According to r²SCAN, Cs<sub>2</sub>Li<sub>3</sub>CrTe<sub>4</sub> (space group No. 11) has an atomic volume of 32.1 Å3/atom.
According to r2SCAN+rVV10, RbSrCaCl<sub>5</sub> (space group No. 14) has an atomic volume of 26.3 Å3/atom.
According to r2SCAN+rVV10, CuGa (space group Cmcm) has an atomic volume of 13.6 Å3/atom.
According to r²SCAN, ScCrH<sub>4</sub> (space group No. 123) (non-spin-polarized) has an atomic volume of 7.1 Å3/atom.